{"formula": "trigonal Ge2Sb2Se5", "sg": "No. 164", "xc": "r2SCAN+D4", "ΔHf [eV atom⁻¹]": -0.2}